Calculated properties

bare InAs(110), surface As atom (bonded to 3 In, and to Si of the adsorbate; 0.4 Å below the adsorbate-free surface's top heavy atom) beside the adsorbed product of the step SiH3(NiPr2) → SiH3* + NiPr2*, coverage 0.64 per nm² | r2SCAN ΔSCF on r2SCAN+rVV10 geometries (remark: its lab check passed, but had no case like this; the product may have lower forms) | core-level As 3d5/2 binding-energy shift (relative to the substrate's own line): 0.36 eV | initial-state part of the As 3d5/2 shift (relative to the substrate's own line): 0.06 eV | final-state (screening) part of the As 3d5/2 shift (relative to the substrate's own line): 0.30 eV